First-principles data

Crystal & Symmetry & observed & Method & Remark & Bulk elastic modulus [GPa] \\
\hline
α-tungsten & - & bulk modulus 311.5 GPa & DFT-LDA & - & 352 \\
HfTiGe2Si2 & F222 & - & PET-MAD-S 1.6 (machine-learned potential) & - & 117 \\
Se$_{3}$S & Im$\bar{3}$m, no. 229 & - & PBEsol+D3(BJ) & - & 93 \\
Al$_{2}$Ga$_{2}$AsP$_{3}$ & Fmm2, no. 42 & - & GFN1-xTB (tight binding) & - & 62 \\
SnSiO4 & Cmmm & - & MACE-MPA-0+D3(BJ) (machine-learned potential) & - & 238 \\
Rh$_{4}$MgCaO$_{8}$ & F$\bar{4}$3m, no. 216 & - & MACE-MPA-0 (machine-learned potential) & - & 149 \\
Sn6SiGeO16 & Pmmm & - & MACE-MPA-0 (machine-learned potential) & - & 184 \\
cubic perovskite strontium stannate & - & - & DFT (PBE) & - & 143 \\
3R-MoSeS & R3m & - & GFN1-xTB (tight binding) & doubtful: it relaxed to a cell whose proportions differ from the given one's by over 8% & 50 \\
Ag$_{3}$CuI$_{4}$ & P$\bar{4}$3m, no. 215 & - & WC & - & 41 \\
Ga$_{2}$ScInO$_{6}$ & R3, no. 146 & - & MACE-MPA-0 (machine-learned potential) & - & 176 \\
HfWVC3 & P3m1 & - & PET-OMAD-S (machine-learned potential) & - & 289 \\